Simulation summary

[SevenNet-0+D3(BJ) (machine-learned potential)] Mo2Se3Te (P3m1), +1% uniaxial strain along [11-20]: volume = 21.3 A^3/atom
[GGA-PBEsol] Mg2SnS3 (Immm): lowest Γ-point phonon frequency excluding acoustic modes (imaginary reported as negative) = 91.75 cm^-1
[vdW-DF-cx] BaCaTi2O6 (Fm-3m), (111) in-plane biaxial strain of +1.5%, no out-of-plane cell relaxation: computed energy gap = 1.70 eV
[HSE] ZnTe (zinc telluride) (P63/mmc): computed energy gap = 0.00 eV [lab value: ZnTe (zincblende, F-43m): band gap 2.28 eV (300 K)]
[DFT-LDA] LiLaSb2O7 (I-4m2), (001) biaxial strain, ε = -1.5%: out-of-plane strain normal to (001) = 2.224 %
[MACE-MPA-0 (machine-learned potential)] HfTi2ZrN4 (P3m1), at 4.5 GPa: volume = 10.5 A^3/atom
[HSE06@PBE] La5YO9 (Cm): computed minimum vertical band gap = 5.783 eV
[GGA-PBE] orthorhombic tridymite (silicon dioxide) (C2221), [001], [010] shear strain component = +1.12%: average nearest-neighbour interatomic distance = 1.631 Å, shortest bond length from O to its first coordination sphere = 1.625 Å, longest center-to-vertex distance in the O coordination polyhedron = 1.638 Å